{"compound": "Ba₂Pd₁₇", "space_group": "R3̄m", "method": "r²SCAN", "enthalpy of formation [eV atom⁻¹]": -0.21}
{"compound": "Mg₃Pt₃CuZn₂", "space_group": "P6̄2m", "method": "r²SCAN", "enthalpy of formation [eV atom⁻¹]": -0.58}
{"compound": "C₂₀H₃₆I₂N₄NiO₂", "space_group": "P1̄", "method": "r2SCAN+rVV10", "enthalpy of formation [eV atom⁻¹]": -0.17}
{"compound": "Sc2HfNi4Si4", "space_group": "Immm", "method": "r²SCAN", "enthalpy of formation [eV atom⁻¹]": -0.85}